| Compound | Space group | Theory | Bulk modulus K [GPa] |
|---|---|---|---|
| In3P2As | C222 | PET-OMAD-S (machine-learned potential) | 61 |
| Ti2SiAsTe2 | P-4m2 | rVV10 | 50 |